When a Mg substitutional on Sr in BaSrRhGe [No. 160] (site fraction 1/7) is calculated with DFT (PBEsol), the substitution energy is 0.71 eV. When Y<sub>3</sub>Sc<sub>2</sub>InN<sub>6</sub> [No. 5] is calculated with hybrid DFT (HSE06), the calculated largest spacing between adjacent energy levels near the Fermi level is 1.780 eV and the calculated energy gap between occupied and unoccupied states is 1.780 eV. We ran PET-MAD-S 1.6 (machine-learned potential) on Ti4SbN2S [P-6m2] and found that its formation energy per atom is -1.50 eV per atom. We ran hybrid DFT (HSE06) on Ca2RuIrSn4 [Pm] and found that its near-Fermi-level density of states (DOS, window half-width ≈ 0.4 eV) is 0.373 states/eV per atom. When a (0 1 0)-oriented surface of Ta<sub>5</sub>Co [No. 65] (d<sub>slab</sub> = 19.9 Å) is calculated with BEEF-vdW, the near-Fermi-level density of states (DOS, window half-width ≈ 0.2 eV) is 1.021 states/eV per atom. We ran DFT (r2SCAN) on a (1 0 0)-oriented surface of ScFe<sub>4</sub>As<sub>2</sub> [No. 136] (d<sub>slab</sub> = 10.4 Å) and found that its near-Fermi-level density of states (DOS, window half-width ≈ 0.2 eV) is 0.545 states/eV per atom, its spin polarisation of the electronic states near the Fermi level is -41.90 % and its maximum local spin moment is 3.031 Bohr magnetons. When a (1 0 0)-oriented surface of Hf<sub>3</sub>NiGe<sub>2</sub> [No. 62] (d<sub>slab</sub> = 5.3 Å) is calculated with hybrid DFT (HSE06), the ionization potential is 4.38 eV. We ran PET-OMat-S+D3(BJ) (machine-learned potential) on a (1 0 0)-oriented surface of Cd<sub>4</sub>AsSe<sub>2</sub>I [No. 121] (d<sub>slab</sub> = 9.3 Å) and found that its E<sub>surf</sub> is 0.47 J/m^2. We ran hybrid DFT (HSE06) on the (100) surface of RbZnInAs2 [C2/m] (20.2 Å film) and found that its E<sub>surf</sub> is 0.38 J/m^2. When a two-dimensional structure of PtSe<sub>2</sub>Br<sub>2</sub> is calculated with DFT (LDA), the conduction band minimum below the vacuum level is 5.41 eV. We ran hybrid DFT (HSE06) on Zr<sub>2</sub>NiP<sub>2</sub> [No. 194] and found that its near-Fermi-level density of states (DOS, window half-width ≈ 0.2 eV) is 0.142 states/eV per atom. We ran BLYP on ZrTa2MoSi2 [Fmm2] and found that its near-Fermi-level density of states (DOS, window half-width ≈ 0.4 eV) is 0.710 states/eV per atom.